{"formula": "diffusion of B toward the bulk at the Co/Si-terminated CoSi2(110) surface", "case": "1.2 B atoms/nm², from its most stable site on the surface to that up to 2.15 Å deep", "xc": "rev-vdW-DF2", "remark": "not checked against measurements", "overall ΔE‡ (no ZPE correction) [eV]": 0.39, "ZPE-corrected barrier minus uncorrected barrier [eV]": -0.03, "pre-exponential factor at 300 °C [s⁻¹]": 8.6e+12}
{"formula": "diffusion of O toward the bulk at the Al/Rh-terminated RhAl(110) surface", "case": "1.3 O atoms/nm², from its most stable site on the surface to that up to 2.15 Å deep", "xc": "BEEF-vdW on rescaled rev-vdW-DF2 geometries", "remark": "not checked against measurements", "overall ΔE‡ (no ZPE correction) [eV]": 3.39}
{"formula": "inward diffusion of N at the stepped Ir(211) surface", "case": "the most weakly bound atom of an adsorbed layer of 9.6 N atoms/nm² (7 per cell), with the others left on the surface, from its most stable site up to 2.15 Å deep to that 2.15 to 4.3 Å deep", "xc": "BEEF-vdW on rescaled rev-vdW-DF2 geometries", "remark": "not checked against measurements", "overall ΔE‡ (no ZPE correction) [eV]": 1.70}
{"formula": "N migration (outward) at ScSi(010) (Sc termination)", "case": "axes c < a < b, 1.7 N atoms/nm², from its most stable site up to 2.15 Å deep to that on the surface", "xc": "r2SCAN+rVV10 on rescaled rev-vdW-DF2 geometries", "remark": "not checked against measurements", "overall ΔE‡ (no ZPE correction) [eV]": 1.31}
{"formula": "β-Si3N4(0001) terminated with 6.0 NH2 and 6.0 NH groups per nm²", "case": "reaction N-H* + Al(NMe2)3 → N-Al(NMe2)2* + HNMe2 (first ligand exchange), 1.50 nm² cell", "xc": "r2SCAN+rVV10", "remark": "this method missed its lab check on barriers; the path ends above the lowest product, and the step's own rise may be far lower", "overall barrier height including desorption, max(E_j − E_i) over all states i and later states j [eV]": 1.62}
{"formula": "F-covered RuAl(110) (4.0 F/nm² on the terrace)", "case": "etch step *RuF + *F → RuF2(g) (the Ru is an adatom, and takes F from the terrace), 1.00 nm² cell", "xc": "rev-vdW-DF2//r2SCAN+rVV10", "remark": "not checked against measurements; its electronic state is in doubt; r2SCAN+rVV10's magnetism here may be an artefact; the open-shell product is less sure", "highest overall barrier between any state and a later state, with the desorption step counted [eV]": 4.95}
{"formula": "H-terminated Si(100)-(2×1) with one H per dimer atom", "case": "reaction Si-H* + FeCp2 → Si-Fe(C5H5)* + CpH (ligand exchange on a hydrogen-ended surface), 1.18 nm² cell", "xc": "rev-vdW-DF2//r2SCAN+rVV10", "remark": "not checked against measurements; a spin crossing wasn't calculated; its electronic state is in doubt", "energetic span δE, max(E_j − E_i) with state j after state i, desorption included [eV]": 2.41}
{"formula": "OH-terminated α-cristobalite SiO2(101), 4.9 single SiOH/nm²", "case": "reaction O-Sb(NMe2)2* + H2O → O-Sb(NMe2)(OH)* + HNMe2 (co-reactant's ligand exchange; following O-H* + Sb(NMe2)3 → O-Sb(NMe2)2* + HNMe2; the grafted Sb is bonded to one O of the surface), 1.63 nm² cell", "xc": "r2SCAN+rVV10", "remark": "this method missed its lab check on barriers; a higher saddle may lie on the way; other bonds change too; the saddle covers only a later part of the step", "energetic span δE, max(E_j − E_i) with state j after state i, desorption included [eV]": 0.45}
{"formula": "ZrF4 in amorphous form", "case": "ligand transfer F* + AlCl(CH3)2 → Cl* + AlF(CH3)2, which hands Cl to a top Zr atom (originally bonded to 6 F), 1.39 nm² cell", "xc": "ωB97M-V//r2SCAN+rVV10", "remark": "r2SCAN+rVV10 missed its lab check on barriers; a higher saddle may lie on the way; a lower path may exist; a more strongly bound state lies off this path; one site of one small amorphous model", "highest overall barrier between any state and a later state, with the desorption step counted [eV]": 1.66}
{"formula": "outward Cl diffusion step at the NiSi(111) surface terminated by Ni and Si", "case": "axes b < a < c, 1.3 Cl atoms/nm², from its most stable site 2.15 to 4.3 Å deep to that on the surface", "xc": "rev-vdW-DF2", "remark": "not checked against measurements; a whole plane shifted sideways, so it may depend on the slab's size; metastable, as a structure with a displaced host atom lies over 1 eV lower; the saddle leads to a state with a displaced host atom", "overall ΔE‡ (no ZPE correction) [eV]": 0.02}
{"formula": "uncovered MgO (100) crystal face", "case": "etch step *Mg + *OH + HBr(g) → *Mg-Br + H2O(g) (HBr turning OH into H2O; once the site has reacted with 1 HBr), 1.41 nm² cell", "xc": "HSE06-D3(BJ)//r2SCAN+rVV10", "remark": "not checked against measurements; a barrierless path may exist; a higher saddle may lie on the way; includes a rearrangement after desorption", "maximum energy increase from any state to any later state along the reaction path, counting desorption [eV]": 1.06}
{"formula": "clean (001)-oriented slab of monoclinic WO3", "case": "etch step *W + *OH + HBr(g) → *W-Br + H2O(g) (HBr turning OH into H2O; once the site has reacted with 1 HBr), 1.08 nm² cell", "xc": "rev-vdW-DF2//r2SCAN+rVV10", "remark": "not checked against measurements; a better way to the gas may need less; a higher saddle may lie on the way; no saddle was found", "highest overall barrier between any state and a later state, with the desorption step counted [eV]": 1.02}
{"formula": "fluorinated (-111) surface of monoclinic ZrO2 with 18.0 F atoms per nm²", "case": "ligand transfer F* + SiCl(CH3)3 → Cl* + SiF(CH3)3, which hands Cl to a top Zr atom (originally bonded to 5 F and 3 O), 1.33 nm² cell", "xc": "ωB97M-V//r2SCAN+rVV10", "remark": "r2SCAN+rVV10 missed its lab check on barriers; a lower path may exist; other bonds change too; the product has a lower form; the starting site has a lower form; the surface is metastable, as it has a lower form", "highest overall barrier between any state and a later state, with the desorption step counted [eV]": 1.46}
{"formula": "diamond(111), with one H on each top C atom", "case": "etch step (*C)3CH + F(g) → (*C)3C• + HF(g) (F• taking H), 0.88 nm² cell", "xc": "HSE06-D3(BJ)//r2SCAN+rVV10 with a ωB97M-V cluster correction", "remark": "r2SCAN+rVV10 missed its lab check on barriers; no saddle was found; semilocal DFT tends to lower or remove radicals' barriers", "highest overall barrier between any state and a later state, with the desorption step counted [eV]": 0.38}
{"formula": "H migration (outward) at NiAl(100) (Al termination)", "case": "1.5 H atoms/nm², from its most stable site up to 2.15 Å deep to that on the surface", "xc": "RPBE on rescaled rev-vdW-DF2 geometries", "remark": "not checked against measurements", "overall ΔE‡ (no ZPE correction) [eV]": 0.11}
{"formula": "(110) facet of ZnF2", "case": "ligand transfer F* + BBr3 → Br* + BFBr2, which hands Br to a top Zn atom (originally bonded to 5 F), 1.65 nm² cell", "xc": "r2SCAN+rVV10", "remark": "this method missed its lab check on barriers; a higher saddle may lie on the way; a lower path may exist; a more strongly bound state lies off this path; the product has a lower form", "highest overall barrier between any state and a later state, with the desorption step counted [eV]": 0.96}
{"formula": "β-Ga2O3(010) (clean surface)", "case": "etch step *Ga + *OH + HBr(g) → *Ga-Br + H2O(g) (HBr turning OH into H2O; once the site has reacted with 1 HBr), 1.37 nm² cell", "xc": "rev-vdW-DF2//r2SCAN+rVV10", "remark": "not checked against measurements; a barrierless path may exist; a higher saddle may lie on the way; includes a rearrangement after desorption; the barrier may be largely the molecule's release from another site; the surface is metastable, as it has a lower form", "maximum energy increase from any state to any later state along the reaction path, counting desorption [eV]": 1.16}
{"formula": "outward Cl diffusion step at the Ti5Si3(0001) surface terminated by Si and Ti", "case": "2.1 Cl atoms/nm², from its most stable site up to 2.15 Å deep to that on the surface", "xc": "r2SCAN+rVV10 on rescaled rev-vdW-DF2 geometries", "remark": "not checked against measurements; the slab may have a lower magnetic state; run without spin, though it may be magnetic", "overall ΔE‡ (no ZPE correction) [eV]": 1.93}
{"formula": "monoclinic HfO2(001) hydroxylated to 7.6 bridging OH/nm²", "case": "reaction O-H* + O-BCl2* → (O)2BCl* + HCl (later ligand exchange; following O-H* + BCl3 → O-BCl2* + HCl; the grafted B is bonded to two O of the surface), 1.06 nm² cell", "xc": "r2SCAN+rVV10", "remark": "this method missed its lab check on barriers; a lower path may exist; the path ends above the lowest product, and the step's own rise may be far lower; the products lie above the transition state; the saddle covers only part of the step", "overall barrier height including desorption, max(E_j − E_i) over all states i and later states j [eV]": 1.76}
{"formula": "C penetration into stepped Rh(211)", "case": "1.4 C atoms/nm², from its most stable site on the surface to that up to 2.15 Å deep", "xc": "rev-vdW-DF2", "remark": "this method missed its lab check", "overall ΔE‡ (no ZPE correction) [eV]": 1.54, "ZPE-corrected barrier minus uncorrected barrier [eV]": 0, "pre-exponential factor at 300 °C [s⁻¹]": 5.7e+12}
{"formula": "hydroxylated (0001) surface of hexagonal La2O3 with 10.0 OH groups per nm²", "case": "reaction O-H* + O-Zr(C5H5)(NMe2)2* → (O)2Zr(C5H5)(NMe2)* + HNMe2 (later ligand exchange; following O-H* + ZrCp(NMe2)3 → O-Zr(C5H5)(NMe2)2* + HNMe2; the grafted Zr is bonded to one O and one OH of the surface), 1.20 nm² cell", "xc": "RPBE//r2SCAN+rVV10", "remark": "r2SCAN+rVV10 missed its lab check on barriers; may be largely strain; other bonds change too; the path ends above the lowest product, and the step's own rise may be far lower", "energetic span δE, max(E_j − E_i) with state j after state i, desorption included [eV]": 0.46}
{"formula": "fluorinated (111) facet of bixbyite In2O3 carrying 3.4 F per square nanometre", "case": "ligand transfer F* + Hacac → acac* + HF, which hands acac to a top In atom (originally bonded to 3 O and 3 F), 1.78 nm² cell", "xc": "rev-vdW-DF2//r2SCAN+rVV10", "remark": "r2SCAN+rVV10 missed its lab check on barriers; a barrierless path may exist; a higher saddle may lie on the way; a more strongly bound state lies off this path; no saddle was found; the barrier may be largely the molecule's release from another site; the ligand ends on another atom; the reagent may bind far more strongly at the surface's O", "highest overall barrier between any state and a later state, with the desorption step counted [eV]": 0.64}
{"formula": "CuCl(110)", "case": "ligand transfer Cl* + Ga(CH3)3 → CH3* + GaCl(CH3)2, which hands CH3 to a top Cu atom (originally bonded to 3 Cl), 1.60 nm² cell", "xc": "r2SCAN+rVV10", "remark": "this method missed its lab check on barriers; a higher saddle may lie on the way; a lower path may exist; other bonds change too; the product has a lower form; the whole slab distorted, so it may not be the real surface", "highest overall barrier between any state and a later state, with the desorption step counted [eV]": 1.44}
{"formula": "H ingress at the Al-terminated (110) face of Al3Ti", "case": "the most weakly bound atom of an adsorbed layer of 10.0 H atoms/nm² (7 per cell), with the others left on the surface, from its most stable site up to 2.15 Å deep to that 2.15 to 5 Å deep", "xc": "BEEF-vdW on rescaled rev-vdW-DF2 geometries", "remark": "not checked against measurements", "overall ΔE‡ (no ZPE correction) [eV]": 0.98}
{"formula": "outward diffusion of N at the Si/Ti-terminated TiSi(210) surface", "case": "axes b < c < a, 1.0 N atoms/nm², from its most stable site up to 2.15 Å deep to that on the surface", "xc": "rev-vdW-DF2", "remark": "not checked against measurements; a lower route may have been missed", "overall ΔE‡ (no ZPE correction) [eV]": 0.68, "ZPE-corrected barrier minus uncorrected barrier [eV]": -0.03, "pre-exponential factor at 300 °C [s⁻¹]": 8.5e+12}
{"formula": "(100) facet of LiF", "case": "ligand transfer F* + Al(NMe2)3 → NMe2* + AlF(NMe2)2, which hands NMe2 to a top Li atom (originally bonded to 5 F), 1.18 nm² cell", "xc": "rev-vdW-DF2//r2SCAN+rVV10", "remark": "r2SCAN+rVV10 missed its lab check on barriers; a higher saddle may lie on the way; a lower path may exist; a surface atom is also pulled from its site; the product has a lower form; the saddle may be that of another motion", "highest overall barrier between any state and a later state, with the desorption step counted [eV]": 3.71}
{"formula": "inward migration of atomic nitrogen at the (111) surface of molybdenum", "case": "the most weakly bound atom of an adsorbed layer of 5.8 N atoms/nm² (3 per cell), with the others left on the surface, from its most stable site on the surface to that up to 2.15 Å deep", "xc": "RPBE on rescaled rev-vdW-DF2 geometries", "remark": "not checked against measurements", "overall ΔE‡ (no ZPE correction) [eV]": 2.57}
{"formula": "AlOF in amorphous form", "case": "ligand transfer F* + AlH(CH3)2 → H* + AlF(CH3)2, which hands H to a top Al atom (originally bonded to 4 F and 2 O), 1.39 nm² cell", "xc": "r2SCAN+rVV10", "remark": "this method missed its lab check on barriers; a higher saddle may lie on the way; a lower path may exist; a more strongly bound state lies off this path; one site of one small amorphous model; the barrier may be largely the molecule's release from another site; the ligand ends on another atom; the saddle may be that of another motion; the starting site has a lower form", "highest overall barrier between any state and a later state, with the desorption step counted [eV]": 2.18}
{"formula": "outward migration of oxygen at Ru(10-11)", "case": "the most weakly bound atom of an adsorbed layer of 15.1 O atoms/nm² (10 per cell), with the others left on the surface, from its most stable site up to 2.15 Å deep to that on the surface", "xc": "BEEF-vdW on rescaled rev-vdW-DF2 geometries", "remark": "not checked against measurements; a lower route may have been missed; the highest saddle may be that of a move along the surface", "overall ΔE‡ (no ZPE correction) [eV]": 1.22}
{"formula": "chlorinated α-Al2O3(0001) surface: 5.1 terminal Cl per nm², 5.1 bridging OH per nm²", "case": "reaction O-H* + HfCl4 → O-HfCl3* + HCl (first ligand exchange), 1.37 nm² cell", "xc": "r2SCAN+rVV10", "remark": "this method missed its lab check on barriers; includes a rearrangement after desorption", "overall barrier height including desorption, max(E_j − E_i) over all states i and later states j [eV]": 1.96}